Simulation summary

Within DFT (r2SCAN), monoclinic Au$_{6}$InAl$_{3}$ intermetallic (space group P2$_{1}$/m) is found to have a nearest neighbours (Au–Al) of 2.51 Å and a nearest neighbours (Au–In) of 2.88 Å.
Within r2SCAN+rVV10, Rb2Mn2US6 (space group C2/m) is found to have a nearest neighbours (Mn–S) of 2.47 Å, a nearest neighbours (U–S) of 2.60 Å and a nearest neighbours (Rb–S) of 3.23 Å.